Computed values

DFT (r2SCAN) run on amorphous InGaZnO4 of low density (5.53 g/cm³), Zn atom (bonded to 4 O; 2.89 Å from the defect) at interstitial H (charge -1; as a hydroxyl; nearest metals Ga at 2.4 Å, In at 2.8 Å, In at 2.8 Å, Ga at 2.9 Å and Zn at 2.9 Å) (remark: not checked against measurements; a learned potential made the glass; it may ionize in a larger cell; metals trap two of the electrons, and in HSE06 such forms are almost never as stable as charge +1; includes a lasting rearrangement of the glass; without the cell's charged background, about 0.2 eV higher per unit of positive charge; with the core hole its sign may differ) finished: initial-state Zn 1s core-level binding energy shift relative to the Zn average in the defect-free film = 0.13 eV, initial-state Zn 1s core-level binding energy shift relative to the same atom in the defect-free structure = 0.10 eV